compound & space group & theory & incompressibility [GPa] \\
\hline
Sn$_{2}$GaFe$_{3}$ & P6/mmm, no. 191 & r2SCAN meta-GGA & 107 \\
CsH5I2O6F4 & P21/c & r2SCAN meta-GGA & 19 \\
MoLaO$_{4}$Br & Pc, no. 7 & r2SCAN meta-GGA & 70 \\
SmNiGe2 & Cmcm & r2SCAN meta-GGA & 108 \\
Al$_{4}$CuSc$_{5}$ & P4/mmm, no. 123 & r2SCAN meta-GGA & 82 \\
CuPd$_{5}$Y$_{6}$ & Cmmm, no. 65 & r2SCAN meta-GGA & 92 \\
ZrRuSn & P-62m & r2SCAN meta-GGA & 163 \\
Ga$_{3}$RuScY$_{2}$Ge$_{2}$ & Amm2, no. 38 & r2SCAN meta-GGA & 98 \\
VTiLaO$_{6}$ & P3, no. 143 & r2SCAN meta-GGA & 132 \\
LaZn2P2 & P-3m1 & r2SCAN meta-GGA & 83 \\
Bi$_{2}$Pt$_{4}$Hf$_{3}$Sb$_{2}$ & I$\bar{4}$2m, no. 121 & r2SCAN meta-GGA & 120 \\
cerium magnesium protactinium oxide CeMgPa2O8 & No. 119 & r2SCAN meta-GGA & 196 \\
Ba8Sb5Te & I-4 & r2SCAN+rVV10 & 31 \\
SnGaIn$_{2}$ & P4/mmm, no. 123 & r2SCAN meta-GGA & 46 \\
Hf$_{3}$Cu$_{2}$Tl$_{2}$Se$_{8}$ & C2/m, no. 12 & r2SCAN+rVV10 & 39 \\
CaGeTe$_{2}$ & Pm, no. 6 & r2SCAN+rVV10 & 35 \\
dimanganese nitride (Mn$_{2}$N) & C2/m, no. 12 & r2SCAN meta-GGA & 107 \\
Pd$_{3}$Mg$_{5}$ & P$\bar{6}$2m, no. 189 & r2SCAN meta-GGA & 83 \\
Sc$_{6}$P$_{5}$ & C2/m, no. 12 & r2SCAN meta-GGA & 86 \\
Au$_{4}$ScLa & P4/mmm, no. 123 & r2SCAN meta-GGA & 103 \\
PtPdFe$_{4}$ & F$\bar{4}$3m, no. 216 & r2SCAN meta-GGA & 190 \\
LaAuBi & R-3m & r2SCAN+rVV10 & 67 \\
Ba4NiRhZn2 & P-6m2 & r2SCAN+rVV10 & 21 \\
AlAu$_{3}$Sr$_{2}$ & Pmm2, no. 25 & r2SCAN meta-GGA & 55 \\